{"compound": "interstitial C in a stack of orthorhombic Hf0.5Zr0.5O2 between TiN(111) electrodes with 5.6 more O per nm²", "system": "at interface 1, 1.4 Å away from the last atomic plane of the electrode, 6.3×10¹³ cm⁻²", "method": "HSE06", "remark": "one site in one model; the defect moves or rebonds away from this site; run without spin; only its sign was checked against measurements", "shift of the electron barrier (positive if the effective work function rises) [eV]": 0.19}
{"compound": "amorphous mixed oxide of indium, gallium and zinc in the atomic proportions 2:1:2", "system": "O atom (of those within 4 Å) whose 1s level changes most at an O vacancy holding two H (charge 0)", "method": "HSE06 on r2SCAN geometries", "remark": "such values missed their lab check; a learned potential made the glass; some sites include a lasting rearrangement of the glass", "size of the quadrupole coupling C_Q of ¹⁷O (mean over 4 sites) [MHz]": 3.27, "size of the quadrupole coupling C_Q of ¹⁷O (lowest of 4 sites) [MHz]": 2.59, "size of the quadrupole coupling C_Q of ¹⁷O (highest of 4 sites) [MHz]": 3.95, "scatter (1σ) of the size of the quadrupole coupling C_Q of ¹⁷O (over 4 sites) [MHz]": 0.61}